Crystal & Symmetry & System & Theory & Density of states within about 0.2 eV of the Fermi energy [states/eV per atom] & Strain energy [meV per atom] & Average in-plane normal stress (+ tensile, − compressive) [GPa] \\
\hline
Ti2CuAl & No. 47 & -1.5% (001) biaxial strain & optB88-vdW & 0.945 & 4.886 & -3.154 \\